Simulation summary

kotulskite (PdTe) [P63/mmc] | HSE12s | density of electronic states g(E) within roughly 0.2 eV on either side of the Fermi level 0.414 states/eV per atom | avg. Fermi velocity vF 6.814 10⁵ m/s
Zr2Ru3In intermetallic [P4/mmm], neutral indium-on-ruthenium antisite (InRu) (next to 4 In, 6 Ru and 4 Zr), 24-atom supercell, referenced to the pure elements | SCAN+rVV10 (remark: doubtful: it includes the strain energy of another functional's geometry) | E_f 1.25 eV
Ga2SbAs [Cm] | PBEsol | enthalpy of mixing ΔH_mix from the P63mc end members GaAs and GaSb 30.20 meV atom⁻¹
SiSn [Pnnm] | HSEsol | theoretical minimum direct band gap 1.174 eV
In2SnMoO8 [Cmmm] | PBEsol (remark: without LO-TO splitting) | highest optical phonon frequency at Γ 786 1/cm
magnesium mercury selenide MgHg2Se3 [Imm2], (100) surface plane, 6.5 Å slab | HSE06 | mean NN distance 2.570 angstrom | distance between the top and bottom atomic planes of the slab 4.712 angstrom | minimum interatomic distance 2.525 angstrom
MgZrAuAg intermetallic [F-43m], niobium-on-zirconium substitution (NbZr), 1/8 substitution | HSE06 | density of electronic states g(E) within roughly 0.4 eV on either side of the Fermi level 0.361 states/eV per atom
VCr8 intermetallic [I4/mmm] | MACE-MPA-0 (machine-learned potential) | Voigt–Reuss–Hill shear modulus 122.2 GPa | VRH-averaged elastic modulus E 311.0 GPa | single-crystal elastic constant C11 472.1 GPa | single-crystal elastic constant C12 106.9 GPa | single-crystal elastic constant C13 105.7 GPa | single-crystal elastic constant C33 471.3 GPa
K3TcC4N4O2 [P-1], neutral K vacancy (4-fold site), 28-atom cell | r2SCAN | theoretical maximum gap around the Fermi energy 2.101 eV | theoretical energy separation between the highest filled and lowest empty states 0.000 eV
MnSn4 intermetallic [Fmmm], neutral oxygen interstitial (O_i), supercell size: 30 atoms | PBEsol+DMFT | largest long-lived d-shell local moment in the paramagnetic state 3.309 Bohr magnetons | maximum instantaneous local moment of a d shell 3.506 Bohr magnetons
Hf3Rh2In3 intermetallic [P31m], neutral rhodium-on-hafnium antisite (RhHf), supercell size: 48 atoms | r2SCAN+SOC | density of electronic states g(E) within roughly 0.4 eV on either side of the Fermi level 0.437 states/eV per atom
BaMg2Ag4Zn intermetallic [R-3m], (11-20) surface plane, 11.5 Å slab | r2SCAN | γ_surf 0.70 J m-2
PNO [P32], As substituting for P, 1 in 18 | PBEsol (remark: doubtful: the cell isn't fully relaxed) | ΔE_sub 3.29 eV
Cd4Zn2S3Te3 [P3m1], gallium-on-cadmium substitution (GaCd) (site 2 of 4), 1/12 substitution | r2SCAN (remark: doubtful: the moment doesn't fit the electron count, so bands are partly filled on this k-mesh) | total spin magnetic moment of the cell 0.778 Bohr magnetons | maximum local spin moment 0.206 Bohr magnetons
Cd3HgS2Se2 [R3m], (11-20) surface plane, 10.5 Å slab | LDA | valence band maximum below the vacuum level 5.77 eV
CuFeCl3Br [P1], nickel-on-iron substitution (NiFe), 1/4 substitution | PBEsol | theoretical maximum gap around the Fermi energy 0.380 eV | theoretical energy separation between the highest filled and lowest empty states 0.380 eV